First-principles data

monoclinic VAlGa₂O₆ (C2/c, monoclinic) (at 300 K) was studied in r2SCAN+U, where its frequency below which heat is carried in 100 nm grains (50%) equals 108 cm-1 and its frequency below which heat is carried in 100 nm grains (90%) equals 279 cm-1.
Rb3TaS4 (Pnma) (at 300 K) was studied in r2SCAN+rVV10, where its frequency below which heat is carried in 100 nm grains (50%) equals 30 cm-1 and its frequency below which heat is carried in 100 nm grains (90%) equals 83 cm-1.
Within r2SCAN+U, alpha-MnNaO₂ (C2/m, monoclinic) (at 600 K) is found to have a frequency below which heat is carried in 100 nm grains (50%) of 178 cm-1 and a frequency below which heat is carried in 100 nm grains (90%) of 482 cm-1.
rhombohedral LaSb₅O₁₂ (R3̄m, rhombohedral) (at 600 K) was studied in r²SCAN, where its frequency below which heat is carried in 100 nm grains (50%) equals 63 cm-1 and its frequency below which heat is carried in 100 nm grains (90%) equals 386 cm-1.
trigonal Ca₂SrSb₂ (P3̄m1, trigonal) (at 300 K) was studied in r2SCAN+rVV10, where its frequency below which heat is carried in 100 nm grains (50%) equals 57 cm-1 and its frequency below which heat is carried in 100 nm grains (90%) equals 89 cm-1.
monoclinic VTiLa₂O₆ (P2₁/c, monoclinic) (at 600 K) was studied in r2SCAN+U, where its frequency below which heat is carried in 100 nm grains (50%) equals 59 cm-1 and its frequency below which heat is carried in 100 nm grains (90%) equals 245 cm-1.
rhombohedral InCdSbTe (R3m, rhombohedral) (at 300 K) was studied in r2SCAN+rVV10, where its frequency below which heat is carried in 100 nm grains (50%) equals 39 cm-1 and its frequency below which heat is carried in 100 nm grains (90%) equals 85 cm-1.
Within r2SCAN+U, cubic In₂CoO₄ (Fd3̄m, cubic) (at 300 K) is found to have a frequency below which heat is carried in 100 nm grains (50%) of 82 cm-1 and a frequency below which heat is carried in 100 nm grains (90%) of 186 cm-1.